When a single Ta atom adsorbed on Ni(111) at a biaxial strain of −1.5% is calculated with r2SCAN+rVV10 (remark: not checked against measurements), the hopping diffusion barrier in the easiest direction is 0.106 eV. When a Pt adatom on Cu(110) is calculated with PBEsol (remark: the same calculation in r2SCAN+rVV10 missed its lab check on barriers), the hopping diffusion barrier in the easiest direction is 0.515 eV, the hopping diffusion barrier in the second easiest direction is 2.134 eV and the barrier for exchange with a surface atom is 0.323 eV. When a single Sb adatom on clean RuAl(110) is calculated with r2SCAN+rVV10 (remark: this method missed its lab check on barriers; the program warned about an electronic state; the slab's magnetism may be an artefact), the hopping diffusion barrier in the easiest direction is 0.729 eV. We ran RPBE on a single Al atom adsorbed on Ta(110) at a biaxial strain of −3% (remark: not checked against measurements) and found that its hopping diffusion barrier in the easiest direction is 0.277 eV. We ran r2SCAN+rVV10 on a single Ta atom adsorbed on Ir(111) at a biaxial strain of −1.5% (remark: not checked against measurements) and found that its hopping diffusion barrier in the easiest direction is 0.546 eV. When a single Ti adatom on bare WC(0001), ending in W is calculated with rev-vdW-DF2 (remark: the same calculation in r2SCAN+rVV10 missed its lab check on barriers), the hopping diffusion barrier in the easiest direction is 0.123 eV. We ran PBEsol on a Ge adatom on Pt(100) (remark: the same calculation in r2SCAN+rVV10 missed its lab check on barriers) and found that its hopping diffusion barrier in the easiest direction is 1.040 eV. We ran RPBE on a single Co adatom on one pseudomorphic layer of Ir grown on Rh(111) (remark: not checked against measurements; the added element's arrangement is assumed) and found that its hopping diffusion barrier in the easiest direction is 0.194 eV.